Computed values

At the r2SCAN level, rhombohedral Ca₃Mg₂Ni₁₃ in R-3m, rhombohedral shows an average net Bader charge per Ca atom of 1.28 e, an average net Bader charge per Mg atom of 1.56 e and an average net Bader charge per Ni atom of -0.53 e.